Q: What does MACE-MPA-0 (machine-learned potential) give for O substituting for N (O$_{N}$) (site 3 of 3) in Zr$_6$CN$_5$ (#10) (1/10 substitution)?
A: The substitution energy is -1.62 eV.